compound; case; theory; remark; result
IrO(CH₂CHCHCH₂)(ads) → Ir(CH₂CHCHCH₂)(ads) + O(ads) on the Ir(111) surface; -; RPBE//rev-vdW-DF2; -; barrier height from the adsorbed reactant to the transition state 0.32 eV
SiCl₂(CH₃)₂* → SiCl₂CH₃* + CH₃* on W(110); -; optB88-vdW//rev-vdW-DF2; "the same calculation in rev-vdW-DF2 missed its lab check; a lower path, on which other bonds change too, may exist"; "barrier height from the adsorbed reactant to the transition state 1.00 eV; transition-state energy relative to the gas-phase reactant 0.26 eV"
the reaction Ru(acac)(CO)* → Ru(CO)* + acac* on Ru(0001); acac: acetylacetonate; RPBE//rev-vdW-DF2; DFT didn't follow the whole path; barrier height from the adsorbed reactant to the transition state 1.80 eV
the reaction cyclo[CH(SiH)CHCHCHCH]* → cyclo[CH(Si)CHCHCHCH]* + H* on Si-terminated hexagonal MoSi2(10-11); -; r²SCAN+rVV10//rev-vdW-DF2; the same calculation in rev-vdW-DF2 missed its lab check; barrier height from the adsorbed reactant to the transition state 0.14 eV